DFT results

| formula | symmetry | method | remark | formation energy from the elements [eV atom⁻¹] |
|---|---|---|---|---|
| Pb5Ge4Si7 | Pm, monoclinic | N12 | doubtful: it includes the strain energy of another functional's geometry | 0.35 |
| NbPd2Al | P4/mmm, tetragonal | HSE06 hybrid DFT | - | -0.73 |